{"compound": "AlIn5P6", "space_group": "P-31m", "method": "PBEsol", "bulk modulus K [GPa]": 86}
{"compound": "magnesium iron oxide MgFeO4", "space_group": "Pnc2", "method": "MACE-MPA-0 (machine-learned potential)", "bulk modulus K [GPa]": 98}
{"compound": "Al4La4SeS", "space_group": "C2/m", "method": "PET-MAD-S 1.6 (machine-learned potential)", "bulk modulus K [GPa]": 64}
{"compound": "TlSiTe3", "space_group": "P-31m", "method": "vdW-DF-cx", "bulk modulus K [GPa]": 36}
{"compound": "Ni8Al3B", "space_group": "P422", "method": "MACE-MPA-0 (machine-learned potential)", "bulk modulus K [GPa]": 155}
{"compound": "lithium radium antimonide Li4RaSb2", "space_group": "R-3m", "method": "HSEsol", "bulk modulus K [GPa]": 31}
{"compound": "LaAuN", "space_group": "P4/nmm", "method": "PET-MAD-S 1.6 (machine-learned potential)", "bulk modulus K [GPa]": 115}
{"compound": "TiIrRhGa", "space_group": "I-4m2", "method": "PET-OMAD-S (machine-learned potential)", "bulk modulus K [GPa]": 216}
{"compound": "LaAgBi2", "space_group": "P4/nmm", "method": "HSE06", "bulk modulus K [GPa]": 58}
{"compound": "AgMgSe2O6", "space_group": "C2/m", "method": "PBEsol", "bulk modulus K [GPa]": 48}
{"compound": "Ta2W2Cu", "space_group": "C2/m", "method": "PET-MAD-S 1.6 (machine-learned potential)", "bulk modulus K [GPa]": 192}
{"compound": "CsRbAlInO4", "space_group": "P2/m", "method": "SevenNet-0 (machine-learned potential)", "bulk modulus K [GPa]": 92}